bare AlN(10-10), surface Al atom (bonded to 3 N, and to Cl of the adsorbate; 0.1 Å below the adsorbate-free surface's top heavy atom; one of 3 alike) beside reacted Si2Cl6 (split into Cl4Si2 (on Al and N) and 2 × Cl (on Al)), coverage 1.08 per nm² | r2SCAN+rVV10 (remark: other products may be lower) | d_min(Al–N) 1.78 Å | d_max(Al–N) 1.89 Å | surface–adsorbate Al–Cl bond length 2.36 Å